{"formula": "SBr", "sg": "Aea2", "case": "at 4 gigapascals", "xc": "rVV10", "lowest Γ-point phonon frequency excluding acoustic modes (imaginary reported as negative) [cm^-1]": 45.56}